Calculated properties

We ran hybrid DFT (HSE06) on interstitial Ar in Aurivillius-phase SrBi2Ta2O9 (space group Cmc21) (remark: the guest may have taken a host atom's site) and found that its r_min(Ar–O), charge state q = +2 is 2.72 Å.